Computed values

CrCo$_{2}$PdN (space group P4/mmm, no. 123), +2.4% uniaxial strain along [001] | HSE03 | maximum site-projected spin moment: 3.222 Bohr magnetons
C$_{8}$H$_{32}$B$_{6}$CrO$_{2}$ (space group P2$_{1}$/c, no. 14) | TASK (remark: not the ground state; doubtful: the run may have ended in a false, metastable or unconverged electronic or spin state) | maximum site-projected spin moment: 2.128 Bohr magnetons
TiWAl$_{10}$ (space group P312, no. 149) | HSE06 (remark: doubtful) | maximum site-projected spin moment: 0.892 Bohr magnetons
VO$_{2}$ (space group I4$_{1}$/amd, no. 141) | HSE06 | maximum site-projected spin moment: 1.022 Bohr magnetons
Mg$_{2}$Mn$_{2}$S$_{3}$Se (space group Cm, no. 8), +3% uniaxial strain along [001], other dimensions held | MS2 | maximum site-projected spin moment: 4.369 Bohr magnetons
MnHg3Se4 (space group P-43m), spins alternating (110) planes | r2SCAN | maximum site-projected spin moment: 4.349 Bohr magnetons | E − E$_{FM}$ (FM-initialized reference): -6.27 meV per Mn atom
Fe$_{6}$PtPdNi$_{2}$ (space group P4mm, no. 99), -1.5% biaxial strain in the (001) plane | HISS | maximum site-projected spin moment: 3.386 Bohr magnetons
Rb$_{2}$TlTb$_{3}$S$_{6}$ (space group C2/m, no. 12), at 1 GPa | HISS | maximum site-projected spin moment: 5.984 Bohr magnetons
C$_{6}$H$_{6}$Cl$_{6}$FeO$_{9}$Ru$_{2}$ (space group P$\bar{1}$, no. 2) | optB88-vdW | maximum site-projected spin moment: 3.526 Bohr magnetons
C$_{4}$H$_{12}$Br$_{4}$FeP (space group F$\bar{4}$3m, no. 216) | DD-RSH-CAM | maximum site-projected spin moment: 4.312 Bohr magnetons
VSn$_{2}$PtSe$_{8}$ (space group P3m1, no. 156), -1.6% uniaxial strain along [0001] | HSE06 | maximum site-projected spin moment: 1.596 Bohr magnetons
KLiMnO$_{2}$ (space group C2/m, no. 12), spins ferromagnetic | LDA+U | maximum site-projected spin moment: 4.439 Bohr magnetons